DFT results

the gas-phase ion-pair formation e⁻ + Al(nPr)Cl2 → AlCl2⁻ + nPr⁺ (rearranged) + e⁻ by PBE0-D3(BJ)//ωB97X-D3(BJ) (remark: not checked against measurements) => thermodynamic threshold energy at 0 K 8.19 eV